| crystal | space group | system | method | remark | result |
|---|---|---|---|---|---|
| Zn2SiO4 in the amorphous state | - | reaction Si-O + H2 → Si-H + H-O of one molecule with one Si-O bond, for one 1.6 Å Si–O bond chosen for a low-energy transition state, attacked Si bonded to 4 O, leaving O bonded to 1 Si and 1 Zn with a bond angle of 109° | rev-vdW-DF2 on r²SCAN+rVV10 geometries | not checked against measurements; a learned potential made the glass; the search is unsure in glasses with a metal | energy of the molecule beside the bond before it reacts (relative to the free gas and the empty glass) 0.12 eV |
| Ni3 Si1 | Pm-3m | yttrium-on-silicon substitution | RPBE on r²SCAN geometries | not checked against measurements | solution energy (against bulk Y and bulk Si) 1.87 eV |
| gaseous ZnEt2(NHMe2) | - | name: (dimethylamine)diethylzinc | G0W0@ωB97X-D3(BJ)//ωB97X-D3(BJ) | not checked against measurements | binding energy of occupied level 8 (counted from the highest, with levels of like energy grouped) 13.7 eV; binding energy of occupied level 9 (counted from the highest, with levels of like energy grouped) 13.7 eV; binding energy of occupied level 10 (counted from the highest, with levels of like energy grouped) 14.1 eV; binding energy of occupied level 11 (counted from the highest, with levels of like energy grouped) 14.2 eV; binding energy of occupied level 12 (counted from the highest, with levels of like energy grouped) 14.5 eV; binding energy of occupied level 13 (counted from the highest, with levels of like energy grouped) 14.5 eV |
| interstitial H in a-InGaZnO4 at a reduced density of 5.53 g/cm³ | - | number of atoms: 168, sample index: 4 | HSE06 (relaxed in HSE06) + transition-state theory with r²SCAN prefactors | a learned potential made the glass; the activation energy is too high, to judge by measurements; corrected for the glass's own relaxation | log10 of the defect's diffusivity in cm²/s (charge +1, at 100 °C) -19.2 |